substitutional K on the Zr site in amorphous ZrB<sub>2</sub> (averaged over the different sites) was studied in r²SCAN (remark: not checked against measurements; a learned potential made the glass; sites were chosen for an easy hop of the host's atom), where its binding energy to a neighbouring Zr vacancy (positive if they attract) equals 0.51 eV.